{"compound": "Pb3HgSeTe3", "space_group": "No. 38", "system": "(010)-oriented surface, 6.1 Å film", "method": "PBE", "surface formation energy [J/m²]": 0.38}
{"compound": "hcp nickel", "system": "(10-10)-oriented surface, 6.5 Å film", "expt.": "Ni (Fm-3m): mean surface energy 2.28 J/m²", "method": "SevenNet-l3i5 (machine-learned potential)", "surface formation energy [J/m²]": 2.12}
{"compound": "Ga2Al3NP4", "space_group": "No. 8", "system": "(010)-oriented surface, 7.4 Å film", "method": "PBE", "remark": "doubtful: it includes the strain energy of another functional's geometry", "surface formation energy [J/m²]": 0.75}
{"compound": "tetragonal hafnium dioxide", "system": "(100)-oriented surface, 5.4 Å film", "method": "PBE", "surface formation energy [J/m²]": 1.72}
{"compound": "argutite (germanium oxide)", "system": "(100)-oriented surface, 20.1 Å film", "method": "PBE", "surface formation energy [J/m²]": 0.80}
{"compound": "MgZnO2", "space_group": "Pmc21", "system": "(010) surface, 11.2 Å film", "method": "MACE-MPA-0+D3(BJ) (machine-learned potential)", "surface formation energy [J/m²]": 1.56}
{"compound": "AgCuAl2", "space_group": "R3m", "system": "(11-20) surface, 4.3 Å film", "method": "SevenNet-0 (machine-learned potential)", "surface formation energy [J/m²]": 1.03}
{"compound": "Zn3SeTe2", "space_group": "No. 156", "system": "(11-20)-oriented surface, 4.2 Å film", "method": "PBEsol", "surface formation energy [J/m²]": 0.27}